{"formula": "4H-SiC", "sg": "P63mc", "case": "N on C's site next to O on C's site, 4H polytype, charge +1, on the C site with 4 Si at 1.89 Å, atom: Si with 1 O at 1.83 Å, 2 C at 1.87 Å and 1 Si at 2.41 Å, 1.8 Å from the defect", "xc": "PBEsol ΔSCF on r2SCAN geometries", "remark": "such values missed their lab check; the frozen core may make Si's shifts 10 to 20% too large", "Si 2p binding energy shift with respect to the corresponding site in the pristine bulk [eV]": 0.93, "Si 2p XPS chemical shift vs. the mean of all silicon sites in the defect-free crystal [eV]": 0.95}
{"formula": "diamond cubic Si", "case": "oxygen–fluorine complex (Oᵢ–Fᵢ), charge -1, atom: Si with 1 O at 1.65 Å, 1 F at 1.84 Å and 3 Si at 2.34 to 2.42 Å, 1.7 Å from the defect", "xc": "PBEsol ΔSCF on r2SCAN geometries", "remark": "such values missed their lab check; one k-point can split like atoms by about 0.3 eV; the frozen core may make Si's shifts 10 to 20% too large", "binding-energy shift of the Si 2p photoemission peak from its position in the defect-free material [eV]": 0.36}